DFT results

monoclinic TiMoSi4 [No. 13], (0 0 1) surface, t_film = 8.9 Å
functional: DFT (r2SCAN)
density of states within about 0.2 eV of the Fermi level: 0.524 states/eV per atom

Ge4H, sheet, with Br for the outermost H
functional: rSCAN
electron affinity: 5.23 eV

rhombohedral NaBiTe2 [No. 160], (11-20) surface, t_film = 7.9 Å
functional: PBE0@PBE
electron affinity: 3.50 eV

cubic CsRbPtI6 [No. 216]
functional: LAK
theoretical band gap: 0.72 eV